DFT results

an MFM capacitor at V = 0 (film: Pca21 HfO<sub>2</sub> (001), both electrodes: NbN (111) with N termination) (8 cation layers, rock-salt NbN strained to match the film, abrupt interfaces, single domain, polarization referenced to cubic fluorite) was studied in TASK on r2SCAN+rVV10 geometries (remark: the same calculation in HSE06 missed its lab check; an electrode reconstructed), where its hole injection barrier at the electrode to which the polarization points equals 0.88 eV.